Relaxed structures from a DFT study of an O vacancy near the interface of amorphous HfO2 on amorphous Al2O3

They can include metastable forms and reference structures, such as a clean host or a free molecule. Learned potentials proposed many of the starting structures, and made any amorphous part.

A periodic cell (Al52Hf40O157, charge +2), relaxed in r2SCAN:
249
Lattice="11 0 0 0 11 0 0 0 23.3476" pbc="T T T"
Al 7.752 5.731 0.023
Al 3.265 7.205 0.053
O 0.739 4.535 0.201
Hf 0.005 6.559 0.33
Hf 1.155 9.527 0.343
O 2.395 0.179 0.54
Hf 4.689 2.247 0.457
O 3.722 5.497 0.549
O 9.659 3.058 0.565
O 7.055 7.261 0.612
Hf 8.158 1.813 0.85
Hf 4.46 10 1.042
Hf 7.999 8.943 1.126
O 1.705 7.646 1.189
O 9.943 8.176 1.208
O 4.376 7.853 1.358
O 8.569 10.955 1.476
O 7.432 4.977 1.616
O 0.991 1.966 1.689
O 5.008 3.727 1.94
Hf 5.321 5.801 1.862
O 6.258 9.835 1.858
O 4.391 1.082 2.01
O 10.118 5.586 2.027
Hf 0.028 3.755 2.202
O 0.766 9.939 2.313
O 7.014 1.748 2.611
O 3.334 9.904 2.713
Hf 2.278 0.705 2.769
O 1.611 4.449 3.044
Hf 2.825 7.959 3.122
Hf 10.566 8.46 3.179
O 8.363 9.055 3.212
O 3.851 6.25 3.339
Hf 8.403 5.257 3.367
Hf 7.286 10.891 3.441
O 6.542 6.442 3.504
O 9.498 3.458 3.567
Hf 5.247 2.594 3.652
O 1.046 7.264 3.696
O 3.426 1.794 4.109
O 9.372 6.977 4.159
O 7.014 3.934 4.338
O 1.174 0.845 4.431
O 8.908 0.543 4.491
O 4.477 4.194 4.584
Hf 2.591 5.064 4.618
Hf 7.415 7.905 4.747
O 6.301 9.708 4.799
O 3.151 8.383 5.038
O 10.695 9.181 5.035
O 6.393 1.479 5.097
Hf 8.329 2.487 5.053
Hf 10.686 0.127 5.516
O 1.806 3.436 5.519
Hf 5.728 5.499 5.589
O 7.743 5.98 5.695
O 5.694 7.499 5.874
O 1.359 6.043 6.022
Hf 10.538 7.147 6.044
O 4.091 0.174 6.072
Hf 2.56 1.565 6.051
O 10.052 5.059 6.1
Hf 4.578 9.207 6.061
O 10.224 2.077 6.222
O 8.525 8.54 6.24
O 3.823 5.563 6.648
O 4.21 2.719 6.82
O 1.36 10.992 6.81
O 8.051 3.171 6.881
Hf 0.575 4.028 6.991
Hf 5.546 1.187 7.183
O 0.869 8.192 7.335
O 9.829 10.614 7.427
O 7.613 0.802 7.461
O 6.273 4.994 7.498
Hf 8.404 5.088 7.478
Hf 7.865 9.807 7.546
Hf 2.488 6.9 7.673
O 5.808 10.055 7.711
O 1.616 2.363 7.847
O 9.607 6.872 7.819
O 3.664 8.619 7.881
Hf 9.273 1.787 8.123
Hf 4.607 4.142 8.275
Hf 0.617 9.944 8.344
O 10.051 3.75 8.409
O 1.503 5.193 8.354
O 3.869 0.733 8.702
O 5.787 2.507 8.759
O 4.003 5.957 9.261
O 8.338 9.162 9.304
O 10.878 0.821 9.391
Hf 4.322 9.848 9.439
O 8.37 5.489 9.531
Hf 2.284 1.672 9.633
O 3.176 3.532 9.672
O 8.361 2.416 9.797
O 1.876 7.216 9.785
Hf 9.443 7.298 9.817
O 2.106 10.28 9.786
O 5.838 8.403 10.038
O 10.859 8.879 9.975
Hf 2.072 5.197 10.287
O 5.895 10.967 10.429
Hf 9.49 3.948 10.454
O 0.727 3.705 10.615
Hf 5.691 2.046 10.721
O 5.613 4.083 10.872
O 10.622 6.07 10.941
Hf 4.739 6.937 10.859
Hf 7.291 9.603 11.022
O 3.63 8.69 11.112
Hf 1.557 8.642 11.222
Hf 10.461 0.366 11.327
O 3.812 1.617 11.305
O 8.444 7.848 11.458
O 1.349 1.357 11.619
O 8.49 0.145 11.716
O 9.973 2.364 11.871
O 3.228 5.913 11.934
O 8.389 4.462 12.084
Al 6.639 4.675 12.11
O 6.281 6.434 12.08
Al 0.662 2.967 12.216
O 0.2 9.817 12.333
O 6.721 2.148 12.533
Al 10.736 6.26 12.704
Al 2.874 1.237 12.788
O 1.222 7.278 12.848
Al 7.609 7.312 12.965
O 6.952 9.064 12.961
Al 8.509 1.518 13.092
O 0.312 4.612 13.107
O 2.296 10.579 13.356
O 2.043 2.835 13.483
O 9.149 6.379 13.577
Al 2.886 6.596 13.584
O 4.454 0.654 13.681
O 10.206 0.748 13.674
O 6.745 4.511 13.892
O 3.731 8.185 13.903
Al 5.878 1.616 14.047
Al 8.534 4.543 13.978
Al 0.563 10.566 14.015
Al 3.774 9.997 14.185
O 9.007 2.847 14.27
O 7.315 0.585 14.37
O 4.474 5.844 14.397
Al 1.365 4.178 14.474
Al 7.093 9.847 14.516
O 6.873 7.189 14.715
Al 5.071 7.497 14.933
O 2.06 5.717 15.031
Al 10.472 1.986 15.083
Al 5.498 4.62 15.088
O 5.485 9.482 15.173
O 1.025 0.93 15.315
O 5.262 2.824 15.28
O 10.942 9.53 15.298
O 0.133 3.659 15.605
O 8.332 9.163 15.566
O 8.569 5.113 15.781
Al 8.265 7.301 15.875
O 3.294 10.347 15.861
O 10.001 7.035 16.258
O 9.655 1.123 16.366
Al 9.389 10.339 16.412
Al 10.316 5.134 16.48
Al 2.087 0.381 16.576
O 4.417 7.351 16.585
Al 0.102 8.36 16.577
Al 4.835 10.207 16.699
O 5.939 4.909 16.829
Al 2.336 6.214 16.814
Al 5.558 2.398 17.036
O 5.458 0.716 17.139
O 7.306 2.826 17.247
O 1.712 7.898 17.181
Al 7.709 4.614 17.285
O 0.755 5.603 17.367
O 7.41 7.177 17.483
Al 8.477 1.575 17.556
O 2.585 1.706 17.563
O 8.04 10.879 17.635
O 10.403 9.646 17.708
O 3.263 5.048 17.826
Al 5.648 7.577 17.795
O 9.617 4.412 17.983
O 5.539 9.319 18.065
O 2.268 10.338 18.125
Al 2.674 3.32 18.211
O 4.595 3.129 18.369
Al 5.029 4.914 18.436
Al 1.994 8.724 18.718
Al 6.936 10.191 18.776
O 1.081 3.658 18.896
O 7.587 5.073 19.036
Al 0.112 5.183 19.026
O 9.076 2.045 19.12
O 5.312 6.548 19.153
Al 2.568 0.658 19.29
Al 8.019 6.921 19.276
Al 10.706 10.443 19.299
O 7.72 8.809 19.544
O 0.76 0.842 19.604
Al 8.819 3.818 19.591
O 9.756 6.743 19.553
O 0.616 9.021 19.812
O 3.065 8.021 19.886
O 2.712 2.292 20.026
O 1.132 6.324 19.984
O 6.694 0.449 20.072
Al 0.761 2.546 20.226
O 5.351 4.439 20.323
O 3.706 10.759 20.445
O 9.418 10.8 20.42
Al 10.963 7.561 20.545
Al 8.247 1.29 20.555
Al 3.989 3.303 20.594
O 10.324 4.079 20.572
Al 2.686 6.393 20.82
O 7.845 3.061 20.892
Al 5.689 6.096 21.015
O 7.248 6.943 20.997
Al 3.933 8.95 21.125
Al 5.267 0.318 21.224
O 2.96 4.614 21.176
Al 7.225 8.681 21.236
O 5.63 9.403 21.375
O 5.056 2.236 21.467
Al 6.408 3.493 21.707
O 4.287 7.009 21.698
O 0.507 2.444 21.985
O 10.983 8.091 22.241
Al 9.487 10.626 22.175
O 8.433 1.019 22.33
Al 10.358 3.872 22.438
O 6.355 5.105 22.456
O 1.901 6.403 22.454
O 8.32 9.312 22.464
O 9.418 5.52 22.728
O 3.094 9.003 22.761
O 0.04 10.962 22.886
O 5.121 0.332 23.007
Al 2.475 4.611 22.953
O 2.849 2.826 23.199
Al 1.351 1.578 23.316
O 6.609 2.706 23.33

A periodic cell (Al52Hf40O157, charge +1, net moment 1 μB), relaxed in r2SCAN:
249
Lattice="11 0 0 0 11 0 0 0 23.3476" pbc="T T T"
Al 3.329 7.16 0.029
O 0.776 4.509 0.146
Hf 0.066 6.549 0.256
Hf 1.219 9.505 0.349
Hf 4.707 2.274 0.446
O 2.44 0.167 0.531
O 9.691 3.065 0.508
O 3.775 5.449 0.53
O 7.151 7.269 0.581
Hf 8.183 1.837 0.815
Hf 4.538 9.985 0.992
Hf 8.091 8.94 1.1
O 1.768 7.61 1.167
O 10.075 8.224 1.16
O 4.447 7.819 1.337
O 8.619 10.979 1.467
O 7.484 4.978 1.581
O 1.013 1.939 1.678
O 6.338 9.82 1.813
Hf 5.366 5.8 1.86
O 4.424 1.127 2.011
O 5.069 3.74 1.957
O 10.199 5.63 2.008
Hf 0.089 3.764 2.157
O 0.886 9.879 2.348
O 7.073 1.757 2.619
O 3.439 9.924 2.657
Hf 2.356 0.716 2.763
O 1.657 4.408 3.053
Hf 2.915 7.983 3.08
Hf 10.678 8.351 3.158
O 8.463 9.037 3.178
Hf 8.447 5.262 3.328
O 3.922 6.264 3.332
Hf 7.4 10.89 3.384
O 9.556 3.476 3.531
O 6.614 6.464 3.486
Hf 5.3 2.619 3.67
O 1.189 7.187 3.699
O 3.497 1.807 4.145
O 9.436 6.958 4.179
O 7.099 3.965 4.337
O 1.265 0.861 4.445
O 8.979 0.562 4.492
O 4.519 4.212 4.616
Hf 2.615 5.145 4.615
Hf 7.473 7.928 4.739
O 6.368 9.75 4.738
O 3.228 8.518 4.965
O 10.785 9.161 4.987
Hf 8.4 2.512 5.055
O 6.462 1.554 5.156
Hf 10.777 0.11 5.489
O 1.911 3.503 5.577
Hf 5.725 5.548 5.632
O 7.758 6.042 5.746
O 5.769 7.579 5.871
O 1.333 6.045 6.044
Hf 4.649 9.274 6.034
O 4.18 0.255 6.114
Hf 2.636 1.624 6.108
O 10.06 5.077 6.127
Hf 10.534 7.174 6.086
O 10.303 2.091 6.191
O 8.593 8.605 6.223
O 3.82 5.857 6.462
O 1.428 0.018 6.832
O 8.109 3.171 6.914
O 4.342 2.804 7.002
Hf 0.637 4.118 7.016
Hf 5.666 1.239 7.19
O 0.925 8.202 7.313
O 9.913 10.626 7.42
O 7.741 0.818 7.495
O 6.281 5 7.51
Hf 8.425 5.108 7.483
Hf 2.562 6.945 7.648
Hf 7.931 9.832 7.583
O 5.889 10.117 7.706
O 3.702 8.691 7.846
O 1.609 2.422 7.855
O 9.593 6.92 7.856
Hf 9.433 1.797 8.084
O 10.074 3.808 8.43
O 1.499 5.331 8.402
Hf 0.654 9.931 8.357
Hf 4.886 4.027 8.611
O 3.879 0.807 8.729
O 6.011 2.357 8.927
O 4.122 5.895 9.289
O 0.007 0.824 9.385
O 8.397 9.253 9.379
Hf 4.285 9.925 9.424
O 8.364 5.478 9.537
Hf 2.204 1.655 9.64
O 3.198 3.497 9.695
O 2.12 10.341 9.755
O 2.245 7.305 9.946
Hf 9.421 7.331 9.859
O 10.997 8.663 9.899
O 8.861 2.175 9.994
O 5.795 8.447 10.02
Hf 2.199 5.216 10.28
Hf 9.569 4.059 10.517
O 5.835 10.943 10.46
O 0.79 3.794 10.59
O 5.61 3.988 10.784
Hf 5.554 1.9 10.878
Hf 4.527 7.136 10.861
O 10.508 6.048 11.01
Hf 7.245 9.607 11.067
O 3.64 8.96 11.235
Hf 10.168 0.853 11.284
O 3.687 1.515 11.337
Hf 1.521 8.879 11.328
O 8.364 7.86 11.491
O 1.256 1.459 11.65
O 8.232 0.283 11.781
O 8.229 4.435 12.047
O 3.204 5.905 12.009
O 6.12 6.494 12.034
O 10.131 2.703 12.119
Al 6.495 4.753 12.051
O 10.937 10.089 12.072
Al 0.833 3.18 12.255
O 6.413 2.053 12.716
Al 2.693 1.209 12.798
Al 10.716 6.298 12.761
O 1.116 7.443 12.824
Al 7.473 7.322 12.969
O 6.836 9.088 13.003
O 0.556 4.777 13.137
O 2.102 10.409 13.178
Al 8.097 1.337 13.327
O 2.173 2.924 13.473
O 9.05 6.344 13.57
Al 2.748 6.599 13.604
O 9.817 0.717 13.693
O 4.152 0.641 13.79
O 6.564 4.577 13.847
Al 0.291 10.597 13.811
O 3.597 8.151 13.916
Al 8.351 4.536 13.953
Al 5.58 1.535 14.23
Al 3.564 9.93 14.189
O 8.645 2.807 14.303
O 7.009 0.485 14.545
O 4.338 5.856 14.516
Al 1.453 4.163 14.647
O 6.75 7.258 14.737
Al 6.845 9.72 14.656
O 0.881 1.119 14.894
Al 10.218 2.077 14.924
Al 4.914 7.517 15.005
Al 5.38 4.618 15.127
O 1.908 5.877 15.065
O 10.83 9.608 15.209
O 5.2 9.471 15.268
O 5.147 2.836 15.378
O 10.891 3.729 15.425
O 8.232 9.151 15.595
O 8.43 5.163 15.785
O 2.936 10.373 15.783
Al 8.207 7.266 15.866
Al 2.006 0.769 16.136
O 9.978 7.047 16.209
O 9.645 1.178 16.335
Al 9.305 10.385 16.347
Al 10.232 5.15 16.45
Al 0.049 8.422 16.502
O 4.324 7.429 16.683
Al 2.245 6.257 16.81
O 5.863 4.916 16.869
Al 4.369 10.145 16.948
O 5.129 0.698 17.123
Al 5.436 2.355 17.12
O 1.616 7.916 17.171
O 7.19 2.799 17.336
Al 7.631 4.607 17.314
O 0.711 5.498 17.362
O 2.41 1.645 17.533
O 7.389 7.179 17.487
Al 8.477 1.625 17.553
O 10.359 9.694 17.625
O 7.981 10.943 17.588
Al 2.487 3.449 17.756
Al 5.648 7.612 17.815
O 9.567 4.334 17.921
O 3.205 5.2 17.876
O 5.563 9.336 18.075
O 2.931 10.112 18.193
O 4.378 3.158 18.376
Al 4.922 4.971 18.44
Al 2.118 8.664 18.697
Al 6.949 10.182 18.753
O 1.155 3.572 18.949
O 9.114 2.031 19.114
Al 0.129 5.087 19.057
O 7.62 5.101 19.051
O 5.33 6.574 19.169
Al 10.702 10.382 19.234
Al 2.714 0.507 19.266
Al 8.052 6.931 19.261
O 0.88 0.653 19.48
O 9.788 6.79 19.483
O 7.76 8.827 19.539
Al 8.821 3.816 19.58
O 0.677 8.99 19.682
O 3.084 7.938 19.938
O 1.157 6.263 19.962
O 6.726 0.421 20.071
O 2.761 2.015 20.197
Al 0.993 2.323 20.182
O 5.373 4.421 20.243
Al 3.995 3.217 20.377
O 9.48 10.799 20.4
Al 8.278 1.277 20.538
O 10.27 4.205 20.543
Al 0.026 7.545 20.466
O 3.795 10.656 20.539
Al 2.723 6.318 20.786
O 7.847 3.034 20.862
Al 5.743 6.077 20.973
O 7.3 6.945 20.986
O 3.006 4.532 21.117
Al 4.011 8.889 21.145
Al 7.292 8.677 21.242
Al 5.314 0.304 21.253
O 5.078 2.231 21.399
O 5.704 9.369 21.491
Al 6.396 3.476 21.649
O 4.349 6.966 21.708
O 0.508 2.409 21.898
O 0.074 8.078 22.167
Al 9.559 10.634 22.153
O 8.481 1.009 22.313
Al 10.393 3.869 22.358
O 6.402 5.089 22.402
O 1.965 6.353 22.428
O 8.42 9.306 22.446
O 9.462 5.535 22.717
O 3.153 8.969 22.78
Al 2.528 4.566 22.899
O 0.104 10.958 22.885
O 5.194 0.379 23.03
O 2.849 2.798 23.215
Al 1.367 1.554 23.287
O 6.63 2.716 23.299
Al 7.791 5.726 23.321

A periodic cell (Al52Hf40O157, charge +2), relaxed in r2SCAN:
249
Lattice="11 0 0 0 11 0 0 0 23.3476" pbc="T T T"
Al 7.75 5.752 0.06
Al 3.246 7.164 0.056
O 0.727 4.539 0.181
Hf 0.014 6.558 0.325
Hf 1.162 9.513 0.333
Hf 4.631 2.242 0.433
O 2.386 0.175 0.527
O 3.715 5.455 0.512
O 9.616 3.087 0.555
O 7.069 7.286 0.633
Hf 8.115 1.84 0.84
Hf 4.466 9.979 1.04
Hf 8.018 8.96 1.122
O 1.714 7.619 1.175
O 9.972 8.199 1.192
O 4.375 7.814 1.358
O 8.553 10.981 1.467
O 7.425 4.976 1.638
O 0.941 1.942 1.691
O 4.985 3.713 1.936
Hf 5.302 5.776 1.853
O 6.26 9.825 1.86
O 4.366 1.083 2.003
O 10.133 5.603 2.043
Hf 0.018 3.757 2.19
O 0.783 9.92 2.311
O 7 1.753 2.617
O 3.342 9.892 2.705
Hf 2.264 0.693 2.753
O 1.605 4.423 3.044
Hf 2.831 7.947 3.115
Hf 10.574 8.443 3.176
O 8.377 9.062 3.205
O 3.842 6.229 3.333
Hf 8.402 5.258 3.381
Hf 7.286 10.895 3.432
O 6.527 6.438 3.51
Hf 5.226 2.584 3.644
O 9.492 3.461 3.569
O 1.056 7.247 3.685
O 3.408 1.785 4.103
O 9.37 6.981 4.165
O 7.008 3.936 4.344
O 1.162 0.837 4.423
O 8.9 0.549 4.494
O 4.466 4.185 4.581
Hf 2.575 5.06 4.614
Hf 7.411 7.911 4.737
O 6.296 9.71 4.784
O 3.152 8.367 5.034
O 10.698 9.178 5.027
O 6.385 1.482 5.104
Hf 8.318 2.491 5.057
Hf 10.675 0.126 5.511
O 1.794 3.434 5.525
Hf 5.723 5.504 5.562
O 7.742 5.982 5.689
O 5.697 7.504 5.874
Hf 2.548 1.558 6.039
O 1.342 6.046 6.017
O 4.086 0.172 6.062
O 10.04 5.06 6.115
Hf 10.521 7.151 6.054
Hf 4.576 9.207 6.051
O 10.215 2.076 6.237
O 8.518 8.545 6.236
O 3.812 5.566 6.628
O 4.195 2.713 6.806
O 1.351 10.992 6.805
O 8.043 3.174 6.889
Hf 0.565 4.022 6.996
Hf 5.537 1.188 7.179
O 0.857 8.199 7.332
O 9.819 10.613 7.42
O 7.601 0.804 7.483
O 6.26 4.998 7.479
Hf 8.387 5.093 7.481
Hf 7.861 9.807 7.551
Hf 2.478 6.91 7.655
O 5.805 10.051 7.7
O 9.59 6.88 7.827
O 1.615 2.359 7.854
O 3.662 8.62 7.874
Hf 9.257 1.793 8.137
Hf 4.586 4.151 8.237
O 1.514 5.189 8.342
Hf 0.604 9.955 8.342
O 10.043 3.752 8.424
O 3.874 0.723 8.682
O 5.77 2.527 8.753
O 4.014 5.962 9.246
O 8.336 9.176 9.313
O 10.845 0.818 9.392
Hf 4.332 9.845 9.428
O 8.356 5.498 9.539
Hf 2.32 1.675 9.623
O 3.183 3.544 9.667
O 8.332 2.439 9.817
O 1.872 7.216 9.767
Hf 9.429 7.313 9.826
O 2.104 10.287 9.78
O 5.852 8.412 10.033
O 10.86 8.875 9.968
Hf 2.09 5.209 10.274
O 5.906 10.98 10.414
Hf 9.489 3.97 10.462
O 0.718 3.756 10.626
Hf 5.748 2.071 10.717
Hf 4.765 6.934 10.84
O 5.634 4.094 10.913
O 10.598 6.099 10.961
Hf 7.293 9.626 11.033
O 3.637 8.679 11.095
Hf 1.561 8.651 11.199
Hf 10.472 0.389 11.336
O 3.853 1.632 11.283
O 8.446 7.876 11.476
O 1.37 1.392 11.597
O 8.498 0.157 11.721
O 9.985 2.387 11.877
O 3.248 5.934 11.92
O 8.418 4.507 12.113
Al 6.663 4.7 12.14
O 6.293 6.453 12.092
Al 0.675 2.998 12.213
O 0.23 9.841 12.325
O 6.758 2.16 12.558
Al 10.743 6.29 12.718
Al 2.903 1.268 12.762
O 1.236 7.298 12.835
Al 7.611 7.342 12.978
O 6.929 9.084 12.976
Al 8.516 1.521 13.107
O 0.313 4.64 13.132
O 2.313 10.625 13.353
O 2.067 2.867 13.463
O 9.164 6.439 13.628
Al 2.899 6.631 13.553
O 4.485 0.681 13.663
O 10.203 0.751 13.67
O 6.777 4.534 13.919
O 3.722 8.229 13.929
Al 8.567 4.558 13.994
Al 0.584 10.585 14.021
Al 5.902 1.634 14.068
Al 3.776 10.055 14.2
O 9.02 2.857 14.282
O 7.325 0.58 14.4
O 4.509 5.877 14.382
Al 1.404 4.202 14.473
Al 7.096 9.839 14.545
O 6.884 7.213 14.73
Al 5.086 7.528 14.913
O 2.118 5.758 15.005
Al 10.477 1.99 15.078
Al 5.506 4.629 15.09
O 5.476 9.496 15.215
O 1.007 0.936 15.301
O 5.282 2.838 15.297
O 10.936 9.519 15.266
O 0.154 3.664 15.6
O 8.366 9.139 15.558
O 8.629 5.153 15.792
Al 8.344 7.256 15.845
O 3.311 10.528 15.859
O 10.115 7.002 16.332
O 9.66 1.131 16.369
Al 9.404 10.345 16.385
Al 2.21 0.735 16.545
Al 10.406 5.141 16.516
O 4.362 7.339 16.576
Al 0.146 8.398 16.568
Al 4.822 10.278 16.723
O 5.947 4.934 16.823
Al 2.599 6.369 16.751
O 2.5 2.349 17.089
Al 5.538 2.453 17.088
O 5.464 0.761 17.205
O 7.335 2.857 17.203
O 1.743 7.934 17.195
Al 7.716 4.641 17.256
O 1.024 5.376 17.297
O 7.443 7.175 17.449
Al 8.46 1.577 17.541
O 8.043 10.871 17.624
O 10.419 9.658 17.688
Al 2.051 3.88 17.752
O 3.373 5.142 17.846
Al 5.671 7.571 17.764
O 9.683 4.49 18.026
O 5.53 9.313 18.032
O 2.455 10.535 18.135
O 4.774 3.13 18.534
Al 5.107 4.911 18.493
Al 2.105 8.839 18.673
Al 6.925 10.187 18.76
O 7.581 5.077 19.003
O 9.049 2.055 19.115
O 0.999 3.707 19.124
Al 10.958 5.207 19.247
O 5.39 6.581 19.153
Al 8.018 6.935 19.267
Al 10.656 10.435 19.279
O 7.702 8.803 19.53
Al 2.542 0.46 19.627
O 0.75 0.776 19.631
Al 8.747 3.806 19.613
O 9.776 6.833 19.551
O 3.103 8.022 19.848
O 0.703 9.091 19.763
O 1.128 6.354 19.959
O 6.68 0.406 20.08
O 2.722 2.086 20.151
Al 0.955 2.433 20.281
Al 4.042 3.227 20.293
O 5.372 4.498 20.384
O 9.395 10.791 20.416
Al 0.03 7.64 20.523
Al 8.21 1.291 20.551
O 3.729 10.617 20.602
O 10.116 4.28 20.651
Al 2.705 6.334 20.762
O 7.752 3.034 20.869
O 7.298 6.937 21.011
O 2.973 4.539 21.071
Al 5.729 6.113 21.054
Al 7.272 8.677 21.244
Al 3.993 8.844 21.176
Al 5.292 0.299 21.274
O 5.024 2.223 21.417
O 5.676 9.361 21.458
Al 6.334 3.511 21.707
O 4.29 6.995 21.685
O 0.443 2.476 21.962
O 0.053 8.136 22.225
Al 9.496 10.658 22.178
O 8.425 1.034 22.323
Al 10.311 3.916 22.436
O 1.915 6.363 22.403
O 6.362 5.125 22.503
O 8.371 9.314 22.463
O 9.408 5.584 22.789
O 3.104 8.965 22.788
Al 2.475 4.57 22.866
O 0.061 10.991 22.871
O 5.142 0.339 23.039
O 2.781 2.8 23.208
Al 1.295 1.57 23.314
O 6.556 2.711 23.324

A periodic cell (Al52Hf40O157, charge +1, net moment 1 μB), relaxed in r2SCAN:
249
Lattice="11 0 0 0 11 0 0 0 23.3476" pbc="T T T"
Al 7.82 5.736 0.035
Al 3.323 7.145 0.048
O 0.778 4.509 0.144
Hf 0.082 6.551 0.268
Hf 4.698 2.267 0.442
Hf 1.218 9.506 0.352
O 2.439 0.171 0.526
O 9.682 3.077 0.499
O 3.775 5.432 0.521
O 7.186 7.286 0.608
Hf 8.172 1.851 0.808
Hf 4.549 9.977 1.009
Hf 8.117 8.961 1.089
O 1.777 7.605 1.173
O 10.101 8.248 1.155
O 4.457 7.803 1.349
O 8.624 10.998 1.458
O 7.49 4.979 1.624
O 1.002 1.94 1.675
O 6.351 9.815 1.819
Hf 5.365 5.787 1.864
O 4.418 1.123 2.014
O 5.061 3.733 1.959
O 10.212 5.644 2.025
Hf 0.086 3.77 2.159
O 0.893 9.886 2.348
O 7.07 1.762 2.618
O 3.442 9.921 2.666
Hf 2.352 0.717 2.757
O 1.654 4.406 3.055
Hf 2.92 7.98 3.087
Hf 10.681 8.357 3.16
O 8.475 9.048 3.172
O 3.917 6.256 3.333
Hf 8.45 5.268 3.369
Hf 7.402 10.897 3.378
O 9.555 3.48 3.54
O 6.599 6.467 3.501
Hf 5.294 2.618 3.673
O 1.191 7.193 3.702
O 3.49 1.811 4.144
O 9.438 6.975 4.184
O 7.094 3.966 4.349
O 1.258 0.872 4.44
O 8.976 0.569 4.493
O 4.517 4.212 4.619
Hf 2.611 5.148 4.618
Hf 7.471 7.94 4.733
O 6.367 9.758 4.73
O 3.229 8.511 4.973
O 10.787 9.172 4.986
Hf 8.394 2.514 5.062
O 6.459 1.557 5.161
Hf 10.773 0.121 5.485
O 1.905 3.509 5.578
Hf 5.72 5.56 5.623
O 7.76 6.044 5.731
O 5.777 7.592 5.882
O 1.324 6.052 6.042
Hf 4.65 9.284 6.031
O 4.178 0.264 6.109
Hf 2.633 1.631 6.106
O 10.052 5.085 6.123
Hf 10.529 7.185 6.086
O 10.297 2.101 6.197
O 8.589 8.614 6.22
O 3.816 5.869 6.453
O 1.423 0.03 6.828
O 8.103 3.179 6.92
O 4.337 2.815 7.002
Hf 0.629 4.127 7.014
Hf 5.661 1.25 7.194
O 0.919 8.216 7.307
O 9.906 10.637 7.413
O 7.736 0.832 7.508
O 6.277 5.012 7.504
Hf 8.419 5.118 7.482
Hf 2.556 6.961 7.64
Hf 7.926 9.844 7.578
O 5.885 10.13 7.699
O 3.701 8.703 7.84
O 1.602 2.432 7.856
O 9.586 6.93 7.855
Hf 9.428 1.812 8.089
Hf 0.641 9.946 8.349
O 10.066 3.827 8.431
O 1.504 5.338 8.393
Hf 4.882 4.037 8.606
O 3.874 0.819 8.714
O 6.005 2.371 8.931
O 4.125 5.904 9.281
O 10.99 0.836 9.383
O 8.388 9.27 9.376
Hf 4.282 9.941 9.415
O 8.353 5.494 9.537
Hf 2.201 1.664 9.634
O 3.195 3.507 9.701
O 2.113 10.361 9.74
O 2.237 7.319 9.917
Hf 9.407 7.353 9.855
O 10.987 8.678 9.888
O 8.864 2.203 10.005
O 5.797 8.465 10.008
Hf 2.199 5.235 10.27
O 5.828 10.96 10.447
Hf 9.566 4.089 10.522
O 0.773 3.833 10.588
O 5.609 4.001 10.793
Hf 4.532 7.151 10.842
Hf 5.549 1.914 10.886
O 10.482 6.076 11.015
Hf 7.235 9.628 11.065
O 3.636 8.969 11.214
Hf 10.154 0.89 11.286
O 3.687 1.504 11.332
Hf 1.517 8.911 11.306
O 8.354 7.885 11.492
O 1.25 1.489 11.632
O 8.21 0.309 11.767
O 3.197 5.95 11.992
O 6.113 6.515 12.034
O 10.931 10.12 12.048
O 10.139 2.733 12.143
O 8.228 4.468 12.059
Al 6.489 4.775 12.058
Al 0.839 3.219 12.253
O 6.389 2.055 12.732
Al 2.674 1.236 12.789
Al 10.704 6.338 12.761
O 1.099 7.489 12.792
Al 7.462 7.349 12.967
O 6.814 9.109 13.004
O 0.572 4.831 13.128
O 2.098 10.412 13.16
Al 8.063 1.327 13.337
O 2.194 2.972 13.436
O 9.04 6.395 13.589
Al 2.708 6.663 13.564
O 9.771 0.7 13.69
O 4.112 0.676 13.822
Al 0.279 10.604 13.788
O 6.554 4.597 13.853
O 3.581 8.191 13.916
Al 8.342 4.542 13.956
Al 3.532 9.964 14.216
Al 5.559 1.548 14.254
O 8.623 2.808 14.296
O 4.32 5.873 14.503
O 6.978 0.477 14.556
Al 1.49 4.238 14.636
O 6.732 7.29 14.741
Al 6.827 9.707 14.673
O 0.874 1.141 14.771
Al 10.211 2.089 14.878
O 1.882 6.017 15.038
Al 4.895 7.527 14.98
Al 5.351 4.624 15.122
O 10.841 9.603 15.19
O 5.169 9.469 15.299
O 5.136 2.85 15.392
O 10.884 3.752 15.387
O 8.249 9.145 15.577
O 8.455 5.19 15.769
Al 8.233 7.258 15.845
O 2.91 10.463 15.819
Al 2.054 0.957 16.008
O 9.686 1.181 16.316
O 10.021 7.036 16.252
Al 9.33 10.386 16.317
Al 10.275 5.164 16.437
Al 0.085 8.431 16.494
Al 2.468 6.359 16.743
O 4.239 7.38 16.668
O 5.871 4.96 16.838
Al 4.351 10.204 16.965
O 5.16 0.712 17.125
Al 5.453 2.376 17.14
O 2.333 2.099 17.195
O 7.242 2.822 17.239
O 1.629 7.91 17.208
Al 7.625 4.624 17.27
O 0.861 5.364 17.314
Al 8.49 1.63 17.512
Al 1.999 3.799 17.548
O 7.379 7.189 17.461
O 10.371 9.695 17.611
O 7.99 10.947 17.558
O 3.257 5.138 17.835
Al 5.617 7.579 17.791
O 9.607 4.424 17.941
O 5.538 9.313 18.047
O 2.939 10.172 18.248
O 4.675 3.134 18.52
Al 4.975 4.921 18.458
Al 2.128 8.683 18.714
Al 6.936 10.182 18.71
O 1.03 3.615 19.025
O 7.588 5.1 19.008
O 9.09 2.059 19.086
Al 0.029 5.144 19.119
O 5.317 6.56 19.159
Al 8.045 6.942 19.228
Al 10.701 10.401 19.208
Al 2.718 0.388 19.497
O 0.91 0.655 19.462
O 9.797 6.811 19.464
O 7.771 8.842 19.505
Al 8.774 3.824 19.578
O 0.686 9.024 19.692
O 1.147 6.29 19.948
O 3.093 7.945 19.952
O 6.717 0.399 20.057
O 2.794 2 20.142
Al 1.04 2.323 20.172
Al 4.048 3.202 20.3
O 5.382 4.474 20.366
O 9.491 10.834 20.379
Al 8.255 1.291 20.515
Al 0.032 7.576 20.473
O 10.161 4.286 20.587
O 3.795 10.61 20.674
O 7.792 3.027 20.838
Al 2.722 6.297 20.77
Al 5.764 6.1 21.015
O 7.315 6.96 20.951
O 2.99 4.507 21.078
Al 7.327 8.692 21.216
Al 4.045 8.832 21.201
Al 5.35 0.298 21.291
O 5.072 2.218 21.418
O 5.736 9.355 21.508
Al 6.374 3.513 21.672
O 4.358 6.976 21.726
O 0.511 2.428 21.872
Al 9.568 10.668 22.134
O 0.1 8.09 22.172
O 8.469 1.026 22.296
Al 10.384 3.889 22.358
O 1.973 6.345 22.416
O 8.453 9.318 22.425
O 6.443 5.128 22.457
O 9.474 5.569 22.755
O 3.163 8.956 22.814
Al 2.531 4.551 22.869
O 0.117 10.975 22.869
O 5.238 0.372 23.062
O 2.838 2.787 23.21
Al 1.355 1.559 23.283
O 6.617 2.74 23.311
